First-principles data

* clean Cu(111) surface, reaction Ru(tmm)(CO)3 → Ru(tmm)(CO)2* + CO* (Ru(tmm)(CO)3 = tricarbonyl(trimethylenemethane)ruthenium) at a full inhibitor layer of p-toluidine (bound by toluidine → C7H8N* + ½ H2; 4.0 per nm²), less one molecule per cell,, slab cell with a surface area of 1.48 nm²: optB88-vdW//r²SCAN+rVV10 (remark: not checked against measurements; the inhibitors move aside, over an unknown barrier; the top may be a constrained point on the way into the layer) saddle-point energy relative to the isolated reactants -0.05 eV, shift of the transition-state energy by the inhibitor, inhibited less uninhibited surface, each at its best site -0.01 eV
* amorphous HfO2 with 6.7 OH per nm², reaction HfCl4 → HfCl3* + Cl* at a full inhibitor layer of FC6H4NH2 (bound by FC6H4NH2 + OH* → C6H5NF* + H2O; 3.3 per nm²), less one molecule per cell,, 1.19 nm² cell: HSE06-D3(BJ)//r²SCAN+rVV10 (remark: not checked against measurements; one patch of a glass that a learned potential made) saddle-point energy relative to the isolated reactants -1.90 eV, E_a from the adsorbed state 1.13 eV, shift of the transition-state energy by the inhibitor, inhibited less uninhibited surface, each at its best site 0.47 eV, reaction energy to the adsorbed products, relative to the separated reactants -2.26 eV